Within r2SCAN-L, tetragonal Sc-Ni-Zn compound Sc3Ni2Zn (P4/mmm, No. 123) (+1.2% biaxial strain parallel to (100)) is found to have a DOS within ~0.2 eV of E_F of 0.686 states/eV per atom, a ΔE vs. the undeformed cell of 1.962 meV/atom and an average in-plane stress (tensile positive) of 1.836 GPa.

tetragonal W-Ni compound WNi4 (I4/m, No. 87) was studied in TM (remark: doubtful: it includes the strain energy of another functional's geometry), where its formation energy per atom equals -0.09 eV/atom.

As measured, NaHS (II, R-3m) has a formation enthalpy of -236.4 kJ/mol. NaHS (P21/m) was studied in PET-OMat-S (machine-learned potential), where its formation energy per atom equals -0.71 eV/atom.

SrY2Al9 (R-3m) was studied in SevenNet-l3i5 (machine-learned potential), where its softest optical mode frequency at q = 0 (negative if unstable) equals 70.46 1/cm.

Within MACE-MPA-0 (machine-learned potential), monoclinic Sr2GeO4 (P21/m, No. 11) is found to have a mean atomic volume of 16.5 Å³ per atom.

Within BLYP, tetragonal lanthanum tin antimonide (LaSn2Sb) (P4/mmm, No. 123) is found to have a DOS within ~0.4 eV of E_F of 0.664 states/eV per atom.

Within DFT-r2SCAN, hexagonal Zr-Pd-In compound ZrPdIn (P63/mmc, No. 194) is found to have a calculated density of 9.114 g/cm3, a mean nearest-neighbour distance of 2.799 Å, an a-axis lattice constant of 4.753 Å, a lattice parameter c of 5.820 Å and a mean bond length between the Pd site and its 7 nearest neighbours of 2.895 Å.

Within DFT-HSE06, tetragonal Zr-Ag-Ga compound Zr4AgGa (I422, No. 97) (-0.8% [100] uniaxial strain) is found to have a DOS within ~0.2 eV of E_F of 0.781 states/eV per atom.